Relaxed structures from a DFT study of TaCl5 adsorbed on aminated monoclinic HfO2(001), with 3.8 bridging NH2 and 3.8 bridging OH per nm²

They can include metastable forms and reference structures, such as a clean host or a free molecule. Learned potentials proposed many of the starting structures, and made any amorphous part.

A slab (Cl5H24Hf32N8O64Ta), relaxed in r2SCAN+rVV10 with the first 40 atoms held:
134
Lattice="10.179 0 0 0 10.3684 0 0 0 33" pbc="T T F"
H 4.284 1.05 5.001
H 9.373 1.047 5
H 4.287 6.232 5
H 9.374 6.232 5.001
H 3.098 2.048 5.49
H 8.188 2.046 5.488
H 3.101 7.231 5.486
H 8.187 7.23 5.488
N 3.767 1.36 5.815
N 8.857 1.359 5.814
N 3.769 6.543 5.813
N 8.856 6.543 5.814
O 4.429 3.962 6.258
O 9.518 3.962 6.258
O 4.428 9.146 6.258
O 9.518 9.146 6.258
H 0.518 0.019 6.366
H 5.608 0.019 6.365
H 0.519 5.203 6.365
H 5.607 5.203 6.369
O 1.145 0.739 6.639
O 6.234 0.739 6.64
O 1.146 5.925 6.638
O 6.234 5.923 6.642
Hf 2.993 4.974 7.156
Hf 8.082 4.974 7.157
Hf 2.992 10.159 7.157
Hf 8.082 10.158 7.157
Hf 5.071 2.413 7.383
Hf 10.161 2.412 7.382
Hf 5.071 7.597 7.383
Hf 10.16 7.596 7.383
O 1.775 3.385 7.637
O 6.864 3.384 7.637
O 1.775 8.568 7.637
O 6.864 8.569 7.637
O 3.574 1.24 8.471
O 8.664 1.239 8.471
O 3.574 6.424 8.47
O 8.663 6.423 8.471
O 4.039 3.9 8.778
O 9.13 3.895 8.775
O 4.038 9.079 8.772
O 9.129 9.08 8.768
O 0.781 1.695 9.322
O 5.871 1.694 9.327
O 0.785 6.873 9.33
O 5.867 6.878 9.332
Hf 7.554 7.959 9.649
Hf 2.46 2.782 9.655
Hf 7.551 2.781 9.66
Hf 2.468 7.957 9.659
Hf 4.698 0.222 10.103
Hf 9.781 0.227 10.1
Hf 4.703 5.407 10.12
Hf 9.798 5.399 10.112
O 1.323 9.491 10.346
O 1.329 4.302 10.379
O 6.418 4.312 10.366
O 6.407 9.482 10.359
O 3.127 1.34 11.037
O 8.216 1.336 11.044
O 8.221 6.515 11.046
O 3.121 6.517 11.084
O 8.723 3.842 11.338
O 3.628 3.852 11.338
O 3.62 9.021 11.33
O 8.705 9.024 11.312
O 0.342 0.869 11.993
O 5.424 0.864 12
O 0.345 6.042 12.015
O 5.434 6.049 12.024
Hf 2.059 10.146 12.232
Hf 2.062 4.945 12.303
Hf 7.164 4.946 12.289
Hf 7.141 10.133 12.257
Hf 4.307 2.421 12.701
Hf 9.384 2.401 12.726
Hf 4.278 7.563 12.739
Hf 9.343 7.563 12.691
O 0.936 3.425 13.012
O 6.031 3.422 12.985
O 0.883 8.649 12.989
O 5.943 8.675 13.038
O 2.74 1.269 13.587
O 7.808 1.27 13.6
O 7.792 6.466 13.613
O 2.658 6.447 13.72
O 3.235 3.947 13.937
O 8.311 3.95 13.93
O 3.152 9.125 13.901
O 8.261 9.114 13.876
O 4.98 1.783 14.71
O 10.083 1.757 14.715
O 4.906 7.019 14.712
O 10.047 7.007 14.671
Hf 1.597 7.99 14.883
Hf 1.707 2.712 14.953
Hf 6.8 2.742 14.962
Hf 6.74 7.931 14.984
Hf 3.787 0.223 15.165
Hf 8.829 0.188 15.215
Hf 3.755 5.41 15.344
Hf 8.836 5.43 15.327
O 5.586 4.426 15.525
O 0.517 4.336 15.556
O 0.552 9.64 15.626
O 5.572 9.619 15.759
H 6.188 5.139 15.89
H 1.165 10.341 15.979
H 6.215 10.324 16.048
O 2.372 1.152 16.126
O 7.396 1.192 16.116
O 7.271 6.368 16.078
H 0.898 4.821 16.302
O 2.171 6.517 16.313
N 8.072 8.962 16.521
N 2.902 3.773 16.562
N 7.981 3.801 16.562
N 2.967 8.863 16.726
H 3.634 3.129 16.849
H 3.942 8.572 16.826
H 8.645 3.135 16.94
H 8.74 8.268 16.851
H 2.431 4.005 17.434
H 7.462 4.155 17.36
H 7.576 9.259 17.355
H 2.821 9.654 17.353
Cl 9.872 6.162 17.739
Cl 4.575 6.29 17.692
Ta 2.194 7.227 18.144
Cl 0.666 8.889 18.717
Cl 2.121 5.451 19.622
Cl 3.569 8.39 19.686

A slab (Cl5H24Hf32N8O64Ta), relaxed in r2SCAN+rVV10 with the first 40 atoms held:
134
Lattice="10.179 0 0 0 10.3684 0 0 0 33" pbc="T T F"
H 4.284 1.05 5.001
H 9.373 1.047 5
H 4.287 6.232 5
H 9.374 6.232 5.001
H 3.098 2.048 5.49
H 8.188 2.046 5.488
H 3.101 7.231 5.486
H 8.187 7.23 5.488
N 3.767 1.36 5.815
N 8.857 1.359 5.814
N 3.769 6.543 5.813
N 8.856 6.543 5.814
O 4.429 3.962 6.258
O 9.518 3.962 6.258
O 4.428 9.146 6.258
O 9.518 9.146 6.258
H 0.518 0.019 6.366
H 5.608 0.019 6.365
H 0.519 5.203 6.365
H 5.607 5.203 6.369
O 1.145 0.739 6.639
O 6.234 0.739 6.64
O 1.146 5.925 6.638
O 6.234 5.923 6.642
Hf 2.993 4.974 7.156
Hf 8.082 4.974 7.157
Hf 2.992 10.159 7.157
Hf 8.082 10.158 7.157
Hf 5.071 2.413 7.383
Hf 10.161 2.412 7.382
Hf 5.071 7.597 7.383
Hf 10.16 7.596 7.383
O 1.775 3.385 7.637
O 6.864 3.384 7.637
O 1.775 8.568 7.637
O 6.864 8.569 7.637
O 3.574 1.24 8.471
O 8.664 1.239 8.471
O 3.574 6.424 8.47
O 8.663 6.423 8.471
O 4.038 3.895 8.772
O 9.128 3.897 8.773
O 4.043 9.083 8.77
O 9.124 9.079 8.79
O 0.781 1.688 9.326
O 5.872 1.695 9.328
O 0.783 6.872 9.323
O 5.87 6.88 9.33
Hf 2.46 7.966 9.646
Hf 2.464 2.773 9.656
Hf 7.557 2.775 9.656
Hf 7.546 7.965 9.67
Hf 4.712 0.22 10.108
Hf 9.787 0.226 10.117
Hf 4.699 5.402 10.104
Hf 9.782 5.412 10.107
O 1.314 4.297 10.366
O 6.412 4.299 10.361
O 1.317 9.486 10.363
O 6.434 9.504 10.371
O 3.142 1.334 11.043
O 3.126 6.521 11.037
O 8.213 1.334 11.057
O 8.218 6.526 11.051
O 3.62 3.842 11.33
O 8.713 3.839 11.33
O 3.622 9.027 11.31
O 8.719 9.041 11.393
O 0.351 0.88 12.006
O 5.44 0.862 12.022
O 5.428 6.045 11.999
O 0.335 6.059 12.006
Hf 2.042 4.933 12.266
Hf 7.15 4.946 12.262
Hf 2.059 10.136 12.265
Hf 7.166 10.156 12.307
Hf 4.288 2.395 12.716
Hf 9.379 2.4 12.728
Hf 4.253 7.568 12.671
Hf 9.397 7.585 12.75
O 0.893 3.464 13.04
O 5.981 3.476 13.032
O 0.91 8.642 13.019
O 5.994 8.619 12.968
O 2.716 1.265 13.601
O 7.826 1.288 13.636
O 2.704 6.441 13.593
O 7.783 6.46 13.614
O 3.183 3.915 13.904
O 8.285 3.963 13.909
O 3.215 9.107 13.878
O 8.263 9.143 14.066
O 4.974 1.815 14.726
O 10.054 1.816 14.737
O 4.947 6.967 14.686
O 10.084 6.973 14.722
Hf 6.687 7.91 14.87
Hf 1.687 2.739 15.002
Hf 6.769 2.774 14.978
Hf 1.708 7.932 14.981
Hf 3.786 0.199 15.215
Hf 3.73 5.368 15.221
Hf 8.834 5.428 15.25
Hf 8.885 0.278 15.378
O 0.562 9.599 15.62
O 0.502 4.446 15.683
O 5.612 4.48 15.696
O 5.701 9.604 15.687
H 6.295 0.024 15.921
H 1.119 5.149 16.007
O 2.385 1.22 16.114
O 7.306 1.217 16.113
H 6.199 5.158 16.086
O 2.337 6.403 16.13
H 1.148 10.262 16.053
O 7.494 6.613 16.16
N 3.04 8.996 16.532
N 2.962 3.817 16.568
N 8.03 3.861 16.565
H 3.607 3.114 16.909
H 8.723 3.196 16.901
H 3.695 8.293 16.855
H 8.555 8.242 16.999
N 8.268 9.215 17.104
H 7.256 9.2 17.233
H 2.444 4.142 17.376
H 7.501 4.124 17.39
H 2.524 9.285 17.358
Cl 9.945 1.225 17.846
Cl 0.518 8.353 18.675
Ta 8.868 9.766 19.121
Cl 6.942 0.691 19.208
Cl 7.732 7.992 20.043
Cl 9.84 0.269 21.011
